| crystal | symmetry | case | method | result |
|---|---|---|---|---|
| orthorhombic yttrium silver fluoride (YAgF4) | Pnma | - | r2SCAN shifted to the HSE06 gap | E_onset (direct absorption, α = 1/μm) 5.21 eV; computed E_onset − Eg 0.82 eV; E_onset (direct absorption, α = 10/μm) 7.35 eV; direct absorption coefficient at 589 nm 0.00 per μm; ideal solar conversion efficiency of a 0.5 micron thick PV cell without phonon-assisted absorption 0.0 % |
| TaIrB | Pmma | - | r2SCAN | real dielectric function ε1(633 nm) 11; imaginary relative permittivity (2nk) at 633 nm 24 |
| cubic rhodium tin hydride (Rh3SnH) | Pm-3m | - | r2SCAN | real dielectric function ε1(633 nm) 3.3; imaginary relative permittivity (2nk) at 633 nm 40 |
| orthorhombic barium zirconium nitride (BaZr2N3) | Immm | - | r2SCAN | absorption cross section per particle volume (C_abs/V) for a small sphere immersed in water, 400 to 700 nm 10 μm²/μm³; absorption cross section per particle volume (C_abs/V) for a small sphere immersed in water, 700 to 1350 nm 12 μm²/μm³ |
| rhombohedral lanthanum iridium silicide (LaIrSi2) | R-3m | 193Ir nuclear gamma resonance (NGR) spectrum | r2SCAN | Ir Mössbauer isomer shift with respect to iridium metal 0.46 mm/s |
| Fe2CuAl | I4/mmm | - | r2SCAN | spectral width of the indefinite-permittivity range 0.00 eV; mean imaginary dielectric constant ε₂ due to interband transitions at wavelengths of 800 to 2500 nm 26 |
| tetragonal intermetallic HfTi3Ru2 | P4/mmm | - | r2SCAN | average Bader volume of Hf 21.9 Å³; average Bader volume of Ti 10.9 Å³; average Bader volume of Ru 20.8 Å³ |
| triclinic C26H32Cd2N6O12 | P-1 | - | r2SCAN+rVV10 | computed energy gap 3.84 eV |